Simulation summary

Compound, Symmetry, Case, Functional, Remark, Result
V3Cu, Cmmm, under 10 GPa pressure, HSEsol, without LO-TO splitting, highest zone-center phonon frequency 290 cm⁻¹
B19 MoRh, -, sheared by +4.5% between the [100] and [001] axes, r2SCAN, -, lowest optical phonon at the zone centre (negative if imaginary) 114.4 cm⁻¹